Formula; System; Theory; Remark; Lower limit of log10 of the uptake rate on TiN(100) over that on SiO2 at 150 °C; Lower limit of log10 of the uptake rate on TiN(100) over that on SiO2 at 250 °C; Lower limit of log10 of the uptake rate on TiN(100) over that on SiO2 at 350 °C; Upper bound of the log10 uptake-rate ratio of TiN(100) to SiO2 at 150 °C; Upper bound of the log10 uptake-rate ratio of TiN(100) to SiO2 at 250 °C; Upper bound of the log10 uptake-rate ratio of TiN(100) to SiO2 at 350 °C
bare TiN(100) vs. a-SiO2, σ(OH) = 4.1 nm⁻²; "initial uptake of RuO4 after the inhibitor trimethoxy(propyl)silane (100 Pa; a full layer wherever it stays), gas-phase precursor at a pressure of 10 Pa"; transition-state theory on rev-vdW-DF2//r²SCAN+rVV10 (no better than guessing on published processes); "this method missed its lab check on sticking probabilities; first steps on ideal surfaces, not a film's selectivity; one patch of a glass that a learned potential made; the limits are for a further step that takes 1 s or no time; the slab has a lower form; this approach missed its lab check on selectivity; uptake on TiN(100) may be too high"; 12.2; 10.7; 9.6; 24.7; 23.1; 21.9